Simulation summary

Bi$_2$(SeO$_3$)$_2$(SeO$_4$) (C2/c)
functional: r2SCAN
high-frequency dielectric constant ε$_∞$ (r2SCAN): 4.14

chalcopyrite CdSiAs2 (I-42d)
functional: r2SCAN
high-frequency dielectric constant ε$_∞$ (r2SCAN): 11.28
expt.: electronic permittivity 11.6 (in the basal plane)

Zn$_3$BeSe$_4$ (zinc beryllium selenide) (I$\bar{4}$2m)
functional: r2SCAN
high-frequency dielectric constant ε$_∞$ (r2SCAN): 6.18

Ca$_3$Bi$_2$Ge$_3$O$_{12}$ (Ia$\bar{3}$d)
functional: r2SCAN
high-frequency dielectric constant ε$_∞$ (r2SCAN): 4.09

LaPS (Pnma)
functional: r2SCAN
high-frequency dielectric constant ε$_∞$ (r2SCAN): 9.27

Na$_3$AgSe$_2$ (sodium silver selenide) (Ibam)
functional: r2SCAN
high-frequency dielectric constant ε$_∞$ (r2SCAN): 4.09

Ag$_2$ZnGeTe$_4$ (I$\bar{4}$)
functional: r2SCAN
high-frequency dielectric constant ε$_∞$ (r2SCAN): 11.76

melilite-type Ca$_2$ZnSi$_2$O$_7$
functional: r2SCAN
high-frequency dielectric constant ε$_∞$ (r2SCAN): 2.88